DFT results

| Formula | Symmetry | System | Theory | Lowest formation energy of an AB + BA antisite defect pair [eV] |
|---|---|---|---|---|
| intermetallic MnFeGa | Pnma, #62 | - | DFT-r2SCAN | 0.30 |
| zinc hafnium oxide Zn2HfO4 | P4_122, #91 | elements: metals | DFT-HSE06 | 0.71 |